Computed values

Zn on Al's site near the interface of amorphous Al2O3 on amorphous InGaZnO4, 0.9 Å into the amorphous Al2O3 from interface 1, at a site bonded to 4 O, Fermi level at the VBM of amorphous InGaZnO4, against hcp Zn and fcc Al by r2SCAN (remark: one site in one model; not checked against measurements) => E_f (q = -1) 6.22 eV
V_O containing one H in amorphous In_4Ga_1Sn_1O_x, mean over sites, Fermi level at the conduction band minimum, against ½O2 and ½H2 by HISS (remark: a learned potential made the glass; not checked against measurements; some of its traps are shallow in r2SCAN, and may ionise in a larger cell; at some sites another trap is over 1 eV lower) => E_f (q = -1) 4.55 eV
CH₂ adsorbed on Ru(0001) already carrying 2.9 PF₃ adsorbates per square nanometre, 1.02 nm² cell by rev-vdW-DF2 (remark: this method missed its lab check on clean surfaces) => formation energy referenced to gas-phase CH₄ and H₂ 0.44 eV, change in adsorbate binding energy from the clean surface (positive = weakened, negative = strengthened) 0.04 eV
CH2CHCH adsorbed on Al-terminated Ni2Al3(10-11) by optB88-vdW//rev-vdW-DF2 (remark: the same calculation in rev-vdW-DF2 missed its lab check) => formation energy referenced to gas-phase CH₄ and H₂ 2.08 eV
SiH₃SiH₂ on CoSi₂(111), Si-terminated, precovered with iPr-dad (0.7 nm⁻²), 1.49 nm² cell, iPr-dad: 1,4-diisopropyl-1,4-diazabutadiene by r2SCAN+rVV10//rev-vdW-DF2 (remark: the same calculation in rev-vdW-DF2 missed its lab check on clean surfaces) => formation energy referenced to gas-phase SiH₄ and H₂ -1.20 eV
CH₃CCHC(CH₃)O adsorbate on Al/Cu-terminated θ-phase CuAl₂(101) by optB88-vdW//rev-vdW-DF2 (remark: the same calculation in rev-vdW-DF2 missed its lab check; the surface itself rearranges) => formation energy referenced to gas-phase CH₄, H₂O and H₂ 4.01 eV
atomic H adsorbed on Ir(211) precovered with 8.2 CH3 per nm², 1.09 nm² cell by optB88-vdW//rev-vdW-DF2 (remark: the same calculation in rev-vdW-DF2 missed its lab check on clean surfaces) => reaction energy of formation from gaseous H₂ -0.35 eV, change in adsorbate binding energy from the clean surface (positive = weakened, negative = strengthened) 0.37 eV
Ga vacancy near the Al₂O₃/As-terminated In₀.₅Ga₀.₅As(001) interface, 2.4 Å into the In0.5Ga0.5As from interface 1, the upper As-terminated (001) face of In0.5Ga0.5As against Al2O3, at a site bonded to 4 As, Fermi level at the VBM of In0.5Ga0.5As, against α-Ga by HISS (remark: one site in one model; includes a wider rearrangement of the stack; the carrier is trapped on other atoms nearby; not converged with the cell's size; a hybrid's energy for a metal is a doubtful reference; not checked against measurements) => E_f (q = -2) 3.43 eV